Ra3BaPt2 (space group P-4m2) / r2SCAN meta-GGA / formation energy: -0.59 eV per atom
monoclinic NdTaO$_{4}$ (space group No. 14) / r2SCAN meta-GGA / formation energy: -3.48 eV per atom
Th2BrCl3 (space group P3m1) / r2SCAN+rVV10 / formation energy: -2.01 eV per atom
Mg3ScO3N (space group P4/mmm) / HSE06 hybrid DFT / formation energy: -2.57 eV per atom
cubic LuPd$_{2}$Zn (space group No. 225) / r2SCAN meta-GGA / formation energy: -0.77 eV per atom
orthorhombic TiO$_{2}$ (space group No. 65) / r2SCAN meta-GGA / formation energy: -3.22 eV per atom [expt.: TiO2 (orthorhombic): formation enthalpy -912 kJ/mol (293 K)]
tetragonal Na$_{2}$WS$_{4}$ (space group No. 121) / r2SCAN meta-GGA / formation energy: -0.96 eV per atom
rhombohedral Li$_{2}$ZrTeO$_{6}$ (space group No. 146) / r2SCAN+rVV10 / formation energy: -2.35 eV per atom